r2SCAN on HSE06 geometries gives F on O's site next to La on Hf's site in HfZrO4 (Pc) (polar orthorhombic phase, Hf and Zr in alternate (001) planes, charge -1, spin 1/2, on the O site with 1 Hf and 2 Zr at a mean 2.11 Å, about C1 symmetry, nucleus: Zr with 7 O at 2.07 to 2.21 Å, 3.31 Å from the atom with the most spin) (remark: not checked against measurements) a quadrupole coupling eQVzz/h of ⁹¹Zr of 12.5 MHz. PBEsol ΔSCF on r2SCAN+rVV10 geometries predicts that a Cl atom (bonded to Hf, and to Al of the surface; one of 3 alike) of intact adsorbed HfCl4 on clean (1-102)-oriented α-Al2O3 surface (θ = 0.82 nm⁻²) (remark: not checked against measurements) has a core-level Cl 2p3/2 binding-energy shift (relative to Cl bonded to Hf in gaseous HfCl4) of -1.75 eV. r2SCAN+rVV10//rev-vdW-DF2 gives the reaction MoO2Cl2(g) + 4 CH3OH(g) → Mo(s) + 4 CO(g) + 5 H2(g) + 2 HCl(g) + 2 H2O(g) (remark: this method missed its lab check, putting depositions too far uphill) an electronic reaction energy of 7.49 eV, a reaction free energy with each gas at 1 bar (200 °C) of 1.21 eV, a reaction free energy with each gas at 1 bar (300 °C) of 0.19 eV and a reaction free energy with each gas at 1 bar (400 °C) of -0.83 eV. PBEsol gives the Cl adatom on the (111) surface of cubic Al (aluminium) (#225) (Cl adsorbed mid-terrace on unreconstructed vicinal (332), coordinated to 1 terrace Al, close-packed B-type steps (triangular microfacet), terrace width 13.1 Å, one Cl per 8.5 Å of step) (remark: converged only to about 0.04 eV) a change in the work function from the clean surface's of 0.40 eV. PBE0-D3(BJ)//ωB97X-D3(BJ) gives the reactant complex of the gas-phase abstraction Ir(Me-amd)(CO)2 + OH → Ir(CH3NC(CH2)NCH3)(CO)2 + H2O (doublet; Me-amd: N,N'-dimethylacetamidinate) (remark: not checked against measurements) an enthalpy at 298 K relative to the separated reactants of -116.4 kJ/mol. DD-PBE0 on HSE06 geometries predicts that the O-Zr pair (O_{i}–Zr_{Si}) in alpha-quartz silicon(IV) oxide (#154) (charge +1, spin 1/2, about C1 symmetry, nucleus: Si with 4 O at 1.59 to 1.71 Å, 2.52 Å from the atom with the most spin) (remark: the isotropic part lacks core polarization) has an isotropic ²⁹Si hyperfine coupling a of 7.82 MHz and an axial ²⁹Si hyperfine coupling b (A∥ = a + 2b) of -1.42 MHz. HSE06 ΔSCF on r2SCAN+rVV10 geometries predicts that a C atom (in C4H10Ga; bonded to 3 H and C; one of 2 alike) of reacted GaEt3 (split into C4H10Ga (on O) and C2H5CuO (with CuO from the slab, with no bond to the surface)) on bare Cu2O(111) (coverage 0.81 per nm²) (remark: not checked against measurements; another termination may be more stable; the surface is metastable, as it has a lower form; includes a rearrangement of the slab; other products may be lower) has a core-level C 1s binding-energy shift (relative to C bonded to 3 H and C in gaseous GaEt3) of -0.73 eV. PBEsol on r2SCAN+rVV10 geometries predicts that a vacancy of O at the head-to-tail 90° domain wall on (011) in polar orthorhombic (Pca21) HfO2 (a twin that exchanges b and c, by the operation (a,c,b), charge 0, defect at (0.25, 0.75, 0.25) of the non-polar parent's cell, O site 3-fold in one domain and 4-fold in the other, one defect per 74 Å² of wall, wall moving with oxygen staying in its cation tetrahedron) (remark: not checked against measurements; the wall slides freely from some places) has a highest overall climb for the wall to pass the defect (easier direction) of 0.300 eV and a highest overall climb for the wall to pass the defect (harder direction) of 0.559 eV.